{"compound": "CdAlS₂Cl", "space_group": "P2/m, no. 10", "method": "r2SCAN", "average distance from the Al site to its 4 nearest neighbors [Å]": 2.308}
{"compound": "YScAl₄N₆", "space_group": "Cm, no. 8", "method": "r2SCAN", "average distance from the Al site to its 4 nearest neighbors [Å]": 1.893}
{"compound": "Al₈P₇As", "space_group": "Cm, no. 8", "method": "r2SCAN", "average distance from the Al site to its 4 nearest neighbors [Å]": 2.380}
{"compound": "Al4PAs2Sb", "space_group": "Cm", "method": "PBEsol", "average distance from the Al site to its 4 nearest neighbors [Å]": 2.492}
{"compound": "Al8As5Sb3", "space_group": "Cm", "method": "PBE", "average distance from the Al site to its 4 nearest neighbors [Å]": 2.565}